- ZrCoNiZn in #216: RPA@PBEsol (remark: doubtful: it includes the strain energy of another functional's geometry) formation energy -0.3 eV atom⁻¹
- Y₄Zr₄PbSb₃ in #107: vdW-DF-C09 (remark: doubtful: it includes the strain energy of another functional's geometry) ΔE_mix vs. P4/nmm YZrPb and P4/nmm YZrSb 1.626 meV atom⁻¹
- MgAg₂SiS₄ in #111: PET-OMat-S (machine-learned potential) arithmetic mean of the Voigt and Reuss shear moduli 19.06 GPa, modulus of elasticity (Hill average) 51.50 GPa, elastic stiffness constant C11 75.02 GPa, elastic stiffness constant C12 48.54 GPa, elastic stiffness constant C13 47.77 GPa, elastic stiffness constant C33 79.43 GPa
- MoRu₂Ni in #187: HSEsol elastic stiffness constant C13 208.9 GPa, elastic stiffness constant C33 517.6 GPa, elastic stiffness constant C44 111.0 GPa, νH 0.321, polycrystalline longitudinal elastic wave velocity vl 6.383 km/s, polycrystalline shear wave velocity 3.275 km/s
- BaPtAu₄ in #65, at 4 GPa: HISS D(E) averaged from about 0.2 eV below to about 0.2 eV above EF 0.246 states/eV per atom
- NbRuIrMo in #47: PBEsol D(E) averaged from about 0.2 eV below to about 0.2 eV above EF 0.997 states/eV per atom, mean magnitude of the group velocity on the Fermi surface 5.363 10⁵ m/s, arithmetic mean of the Voigt and Reuss shear moduli 119.3 GPa, modulus of elasticity (Hill average) 315.1 GPa, directionally averaged bare plasma frequency 7.933 eV, mean ρ0 × λ over crystal directions 4.969 10⁻¹⁶ Ω m²
- Cd₂Zn₂SSe₃ in #38: PBEsol mean atomic volume 24 Å³/atom
- LaGaF₆ in #148: r²SCAN (remark: doubtful: the cell's symmetry or starting geometry may have kept it from a lower structure) lowest zone-centre optic mode frequency (negative when imaginary) -28.43 cm⁻¹
- SiSSe in C2/m: SevenNet-0+D3(BJ) (machine-learned potential) mean atomic volume 25 Å³/atom
- Hf₂SnS₂Se₄ in #156: TASK theoretical band gap 1.2 eV
- ZnIn₃BiTe₄ in #1: PET-OMat-S+D3(BJ) (machine-learned potential) lowest zone-centre optic mode frequency (negative when imaginary) 42.93 cm⁻¹
- In₃P₂As in #186: PBEsol formation energy -0.2 eV atom⁻¹
- InGa₃P₂As₂ in #38: sX-LDA theoretical direct gap Eg,dir 0.980 eV
- Cs₂MoCl₅ in #123: HSE06 (remark: not the ground state) theoretical band gap 2.0 eV
- PbCd₂SeS₂ in #8: WC (remark: doubtful: it includes the strain energy of another functional's geometry) ΔE_mix vs. Imm2 PbCd₂S₃ and Imm2 PbCd₂Se₃ -0.780 meV atom⁻¹
- Ta2Ru in P-3m1: MS0 formation energy -0.3 eV atom⁻¹
- PtSi₄C₄Sn in #156: PBEsol (remark: without LO-TO splitting) maximum zone-center phonon frequency (no LO-TO splitting) 892 cm⁻¹
- Cu₂SiO₄ in #122, +0.8% biaxial strain in the (001) plane: HSE06 magnetic moment 0.3 μB per atom
- In4PAsSb2 in R3m: r²SCAN unit cell dimension a 4.444 Å, unit-cell parameter c 43.61 Å, crystallographic density Dx 5.401 g/cm3, mean distance to the closest neighbouring atom 2.677 Å
- BeSiP₂ in #122: r2SCAN+D3(BJ) (remark: doubtful: it includes the strain energy of another functional's geometry) formation energy -0.5 eV atom⁻¹
- Bi₃SbSeTe₅ in #8: r2SCAN+D3(BJ) crystallographic density Dx 7.256 g/cm3, mean distance to the closest neighbouring atom 3.033 Å, unit cell dimension a 20.91 Å, b-axis length 4.320 Å, unit-cell parameter c 7.480 Å, β (conventional cell) 96.78 °
- MgCu₃B in #221, on the lattice of MgNi3B: BLYP D(E) averaged from about 0.2 eV below to about 0.2 eV above EF 0.288 states/eV per atom
- Mg₂CdZnSe₄ in #25: r²SCAN mean atomic volume 26 Å³/atom
- Zr4Ni4AlGaSb2 in I-4: HSE06 formation energy -0.8 eV atom⁻¹